Compound, Space group, System, Theory, Remark, Energy of substitution [eV]
Ru₂O₅, C2/c, "carbon substituting for oxygen (site 3 of 3), 1 out of 20", DFT-LDA, doubtful: it includes the strain energy of another functional's geometry, 5.40
Ru₃Ti₂Sb₂, R3m, "bismuth substituting for antimony (11-fold site), 1 out of 14", HSE06 hybrid DFT, doubtful: it includes the strain energy of another functional's geometry, 1.16